First-principles data

HSE06 hybrid DFT gives the SnSe$_3$ (1 0 0) surface (P2$_1$/m, monoclinic) (film thickness 16.8 Å) (remark: doubtful: it includes the strain energy of another functional's geometry) an E$_{surf}$ of 0.09 J/m^2.

HSE06 hybrid DFT predicts that the InSbSe$_3$ (1 0 0) surface (Pnma, orthorhombic) (film thickness 5.0 Å) has an IP of 5.67 eV.

B3LYP predicts that LiCuIn$_2$S$_4$ (I-4, tetragonal) has a calculated largest eigenvalue gap in the neighborhood of the Fermi level of 2.295 eV and a calculated energy separation between the highest filled and lowest empty states of 2.295 eV.

DFT-LDA predicts that LiNbOsSn (F-43m, cubic) (remark: doubtful: the gap is so narrow that the bands may be inverted) has a hole effective mass (harmonic mean over directions) of 0.496 m_e.

r2SCAN meta-GGA gives Nb$_3$Cr$_5$N$_4$ (P4mm, tetragonal) (remark: doubtful) a N(E) within ~0.4 eV of E$_F$ of 0.317 states/eV per atom, a spin polarization P close to the Fermi level of -12.25 % and a max. atomic spin moment m$_s$ of 2.500 μB.

PET-OMat-S (machine-learned potential) gives Pb at the Ga position in In$_2$GaAlN$_4$ (P-42m, tetragonal) (sublattice concentration 1/4) a substitution energy of 2.90 eV.

r2SCAN meta-GGA gives Ge at the Sb position (next to 3 Ga and 1 In) in InGa$_7$P$_6$Sb$_2$ (Pm, monoclinic) (sublattice concentration 1/4) (remark: doubtful) a substitution energy of 0.40 eV.

r2SCAN meta-GGA predicts that the Fe$_4$CoPdNi$_2$ (1 0 0) surface (I4mm, tetragonal) (film thickness 9.0 Å) has a N(E) within ~0.2 eV of E$_F$ of 0.728 states/eV per atom, a spin polarization P close to the Fermi level of -58.89 % and a max. atomic spin moment m$_s$ of 3.278 μB.

r2SCAN meta-GGA gives La$_2$Pd$_6$Zn (P-3m1, trigonal) a formation energy from the elements of -0.81 eV per atom.

r2SCAN meta-GGA gives a neutral Ni-on-Ir antisite in ScIr2NiB (P4/mmm) (30-atom cell) a N(E) within ~0.4 eV of E$_F$ of 0.306 states/eV per atom.

r2SCAN+D3(BJ) predicts that a neutral Sn monovacancy (site 2 of 5) in ordered SnS$_{1.2}$Se$_{0.8}$ (P3m1, trigonal) (45-site supercell) has an average outward breathing displacement of the defect's nearest neighbours of -0.241 Å and a greatest distance moved by any host atom of 1.974 Å.

r2SCAN+SOC gives Zn at the In position in PdNiIn$_4$ (Fmmm, orthorhombic) (sublattice concentration 1/16) a N(E) within ~0.4 eV of E$_F$ of 0.420 states/eV per atom.

r2SCAN meta-GGA predicts that cubic Laves phase NbCo$_2$ has a N(E) within ~0.4 eV of E$_F$ of 1.434 states/eV per atom.

r2SCAN meta-GGA predicts that the Mn$_2$Fe$_3$Pd$_3$Ni$_2$ (1 1 0) surface (P4mm, tetragonal) (film thickness 3.8 Å) (remark: not the ground state) has a net magnetic moment μ of 2.11 μB per atom.

HSE06+D3(BJ) predicts that neutral F in an interstitial position in TaSn$_2$SSe$_5$ (Cm, monoclinic) (27-site supercell) has a N(E) within ~0.4 eV of E$_F$ of 0.182 states/eV per atom.

DFT (PBEsol) gives the Ra$_2$SrPtO$_6$ (1 1 0) surface (Fm-3m, cubic) (film thickness 12.1 Å) a N(E) within ~0.2 eV of E$_F$ of 0.995 states/eV per atom.

DFT (PBEsol) predicts that TiPdIn (P-62m, hexagonal) has a min. optical phonon freq. at Γ (imag. as negative) of 69.61 cm⁻¹.

r2SCAN+SOC predicts that the BaRh$_2$B$_2$ (1 0 1) surface (I4/mmm, tetragonal) (film thickness 3.7 Å) has a work function Φ of 4.06 eV.

DFT-LDA gives the Mn$_5$Rh (10-10) surface (P-62m, hexagonal) (film thickness 11.3 Å) (remark: doubtful: the cells may be in different spin or electronic states, so their differences needn't come from the stated change) a work function Φ of 4.56 eV.

DFT (PBEsol) gives Nb$_2$IrPdSi$_2$ (Pmc2$_1$, orthorhombic) a volume per atom of 14.7 A^3/atom.

r2SCAN meta-GGA predicts that the YFeAl$_4$ (0 0 1) surface (Pmma, orthorhombic) (film thickness 6.7 Å) has an E$_{surf}$ of 1.48 J/m^2.

LDA+SOC predicts that the CaAg$_2$S$_2$ (11-20) surface (P-3m1, trigonal) (film thickness 8.3 Å) has a calculated E$_g$^dir of 0.908 eV.

MGGAC predicts that the Mn$_2$GeSe$_4$ (1 0 1) surface (I-42m, tetragonal) (film thickness 5.1 Å) (remark: not the ground state) has a net magnetic moment μ of 1.43 μB per atom.

r2SCAN+D3(BJ) gives a 2D slab of ordered In$_{0.5}$Ga$_{0.5}$Te (P3m1, trigonal) (layer count 2) (remark: doubtful) an IP of 5.11 eV.